formula, system, theory, remark, harm. freq. [cm-1]
otherwise hydrogen-covered silicon (110) face, "band of the Ge-H stretch of GeH bonded to Ge and two Si (one mode per cell) at the reacting site after the step Si2H6(g) → Si2H5* + H* (at two bonded surface atoms (bare Ge and bare Ge)), 1.3 nm² supercell", rev-vdW-DF2, the product may have lower forms, 1967